Simulation summary

With TASK, we obtain for Ge(Ni) in CuAl2-type Ta2Ni (I4/mcm, tetragonal) (dopant: Ge, 25%) a density of states within about 0.4 eV of the Fermi energy of 0.686 states/eV per atom.
Calculations on Ti6Al2N (P-3m1, trigonal) with HSE06 yield a density of states within about 0.4 eV of the Fermi energy of 0.627 states/eV per atom.
Calculations on Cu substituting for Ru in Ru (Fm-3m) (1 in 27) with r2SCAN+rVV10 yield a density of states within about 0.4 eV of the Fermi energy of 0.965 states/eV per atom.
With HSE12, we obtain for v(Pt)[0] in Pt2Pd7 (P-31m, trigonal) (27 atoms per supercell) a density of states within about 0.4 eV of the Fermi energy of 1.017 states/eV per atom.
With r2SCAN, we obtain for Ca3V2O7 (I4/mmm, tetragonal) a density of states within about 0.4 eV of the Fermi energy of 0.297 states/eV per atom.
Calculations on TaNiP (Pnma, orthorhombic) with HSE06 yield a density of states within about 0.4 eV of the Fermi energy of 0.198 states/eV per atom.
With r2SCAN, we obtain for BaAuCu (P-6m2, hexagonal) (remark: doubtful) a density of states within about 0.4 eV of the Fermi energy of 0.392 states/eV per atom.
Calculations on Sc(Y) in Y2Co3ZnGe4 (C222, orthorhombic) (substitution level 1/6) with BEEF-vdW yield a density of states within about 0.4 eV of the Fermi energy of 0.710 states/eV per atom, a spin polarisation of the electronic states near the Fermi level of -15.15 %, a total magnetization of the cell of 2.329 Bohr magnetons and a maximum atom-resolved spin moment of 0.842 Bohr magnetons.
With SG4, we obtain for Sb substituting for Ru in NbRu2Al (Fm-3m) (6.25% Sb) a density of states within about 0.4 eV of the Fermi energy of 0.449 states/eV per atom.
Calculations on Li(Sc) in rock salt ScS (dopant: Li, 12.5%) with r2SCAN yield a density of states within about 0.4 eV of the Fermi energy of 0.452 states/eV per atom.
Calculations on Zr2PdNi3Al2 (P3m1, trigonal) with optB88-vdW yield a density of states within about 0.4 eV of the Fermi energy of 0.631 states/eV per atom.
With EV93, we obtain for B(i)[0] in LaCr6S8 (R-3, rhombohedral) (30 atoms per supercell) a density of states within about 0.4 eV of the Fermi energy of 0.480 states/eV per atom.